Computed values

Task: estimate the B3LYP-D4/C-PCM with 12 explicit outer waters result for aqueous [Sn(C6H4O2)2]²⁻ (seesaw, singlet, ligand bound by 4 phenolic O; ligand, in any protonation state: catecholate).
Answer: mean bond length from Sn to the ligand's phenolic O 2.259 Å, H-bond count with outer waters (solute as donor) 0.00 and number of solute–outer water hydrogen bonds with the solute as acceptor 7